Computed values

When zinc-blende AlAs (F-43m) is calculated with SCAN, the formation energy is -0.6 eV per atom. In the lab, AlAs (F-43m) shows a formation enthalpy of -29 kcal/mol.

We ran DFT-PBEsol on La2HgPbSi2 (lanthanum mercury lead silicide) (Imm2, No. 44) and found that its formation energy is -0.5 eV per atom.

We ran DFT-PBEsol on NaCl-type NaH and found that its calculated band gap is 3.6 eV.

When Pb2CGe (P-4m2, No. 115) is calculated with PBE+D3 (remark: doubtful: it includes the strain energy of another functional's geometry), the formation energy is 1.0 eV per atom.